Computed values

When the etch step *Al + *NH2 + HBr(g) → *Al-Br + NH3(g) (HBr turning NH2 into NH3; once the site has reacted with 2 HBr) on clean AlN(10-10) surface (0.93 nm² cell) is calculated with r²SCAN+rVV10, the length of the new Al-Br bond in the product is 2.48 Å.